- Σ21 (4-21)[11-2] symmetric tilt grain boundary in L12 Al3Sc: r2SCAN + Landauer transport (remark: this method missed its lab check on pure metals' clean boundaries) specific resistance 1.59 fΩ m², mean electron reflection probability 47.5 %, Landauer conductance per unit area 0.2995 ×10¹⁵ S/m²
- electron-induced ion-pair dissociation of gaseous AlCl₃(CO) into CO⁺ and AlCl₃⁻: B2GP-PLYP-D3(BJ)//ωB97X-D3(BJ) (remark: not checked against measurements) thermochemical threshold at 0 K 13.22 eV